First-principles data

| compound | space group | functional | remark | result |
|---|---|---|---|---|
| Li4Mg2GeSi3Te4S8 | P1 | r2SCAN meta-GGA | with spin-orbit coupling | energy relative to competing phases 81 meV per atom |
| NbHf$_{5}$Sc$_{2}$N$_{8}$ | I4/mmm, #139 | r2SCAN meta-GGA | - | energy relative to competing phases 39 meV per atom; DOS at E$_{F}$ 0.30 per eV per atom |
| Tl$_{2}$SiF$_{6}$ | P$\bar{3}$m1, #164 | r2SCAN meta-GGA | - | energy relative to competing phases -51 meV per atom |
| Li2ScO2F | Pmmn | r2SCAN meta-GGA | - | energy relative to competing phases 35 meV per atom |
| Pt$_{2}$B | Pnnm, #58 | r2SCAN meta-GGA | - | energy relative to competing phases -42 meV per atom; cohesive energy per atom 6.14 eV per atom; DOS at E$_{F}$ 0.20 per eV per atom |
| Nb$_{2}$RhBa$_{2}$TlO$_{9}$ | P$\bar{3}$m1, #164 | r2SCAN meta-GGA | - | energy relative to competing phases 27 meV per atom |
| B$_{2}$SO$_{6}$ | P2$_{1}$/c, #14 | r2SCAN+rVV10 | - | energy relative to competing phases 39 meV per atom |
| NbBiBa$_{2}$O$_{6}$ | R$\bar{3}$, #148 | HSE06 hybrid DFT | with spin-orbit coupling | energy relative to competing phases 54 meV per atom |
| CaGa2O4 | P21/m | r2SCAN meta-GGA | - | energy relative to competing phases 26 meV per atom |
| ZnNi$_{10}$V$_{3}$ | C2/m, #12 | r2SCAN meta-GGA | - | energy relative to competing phases 29 meV per atom |
| Zr2Sn | P63/mmc | r2SCAN meta-GGA | with spin-orbit coupling | energy relative to competing phases 31 meV per atom |
| Hf$_{3}$Lu$_{6}$N$_{10}$ | C2/m, #12 | r2SCAN meta-GGA | - | energy relative to competing phases 15 meV per atom |